{"formula": "amorphous SiO₂ surface model (OH coverage = 4.1 nm⁻²)", "case": "band of the O-C stretch of CH3 bonded to O (mixed with the skeletal bend at Si bonded to C and three O; Si-O stretch of O bonded to C and Si; the higher in wavenumber of 2 such; one mode per cell) at the reacting site after the step O-H* + SiPh(OMe)3 → O-SiPh(OMe)2* + MeOH, slab model with a cell area of 1.5 nm²", "xc": "DFT (PBEsol)", "remark": "not checked against measurements; one small patch, and a learned potential made the glass; the product may have lower forms", "infrared intensity (per cell, field normal to the surface) [km/mol]": 26}
{"formula": "clean Si(001)-(2×1) surface", "case": "band of the Ge-H stretch of GeH bonded to three Si (one mode per cell) at the reacting site after the step AsH3(g) → AsH2* + H* (at neighbouring atoms of two dimers in one row (bare Ge and bare Ge)), slab model with a cell area of 2.4 nm²", "xc": "r²SCAN+rVV10", "remark": "not checked against measurements; this method's intensities are noisy on Si and Ge, and weak ones by twofold or more; the product may have lower forms", "infrared intensity (per cell, field normal to the surface) [km/mol]": 10}
{"formula": "β-Si3N4(0001) with 6.0 NH2 and 6.0 NH per nm²", "case": "band of the antisymmetric deformation of CH3 bonded to N (4 modes per cell) at the reacting site after the step N-H* + SiMe3(NMe2) → N-SiMe2(NMe2)* + CH4, 1.5 nm² cell", "xc": "r²SCAN+rVV10", "remark": "not checked against measurements; the product may have lower forms", "infrared intensity (per cell, field normal to the surface) [km/mol]": 19}